1. TeOF2 (P21): r²SCAN+rVV10 modulus of rigidity 17.3 GPa, E-modulus 43.3 GPa, Poisson's ratio (μ) 0.25, D_calc 5.16 g cm⁻³, K 29.1 GPa, elastic anisotropy index Aᵁ 4.2
2. Hf3Cu2Ge3 (Cmcm): r²SCAN Fermi-level DOS projected onto Hf 5d orbitals (per eV per Hf atom) 0.78, Fermi-level DOS projected onto Cu 3d orbitals (per eV per Cu atom) 0.14, Fermi-level DOS projected onto Ge 4s orbitals (per eV per Ge atom) 0.019, Fermi-level DOS projected onto Ge 4p orbitals (per eV per Ge atom) 0.18
3. Sr3Pd2Cu3 (Cmcm): r²SCAN cell volume per atom 24.0 Å³/atom
4. scheelite-type YVO4 (I41/a): r²SCAN electron density-of-states effective mass 4.9 m0, effective density of states in the conduction band at room temperature 2.7e+20 cm⁻³, CB1–CB2 separation 0.00 eV, valence-band hole effective mass 3.0 m0, mdh* 5.9 m0, effective DOS Nv (T = 300 K) 3.6e+20 cm⁻³
5. Pb4GeTe5 (I4): r²SCAN+rVV10 CBM effective mass 0.26 m0
6. Li3Mg2OsO6 (C2/m): r²SCAN separation of the two highest valence bands in the VBM spin channel 0.18 eV
7. Mo6Co6C (Fd-3m): r²SCAN mean Bader atomic volume of molybdenum 14.3 Å3, mean Bader atomic volume of cobalt 11.0 Å3, mean Bader atomic volume of carbon 9.5 Å3
8. Y6CuS5 (C2/m): r²SCAN electronic density of states at the Fermi level N(EF) 0.35 per eV per atom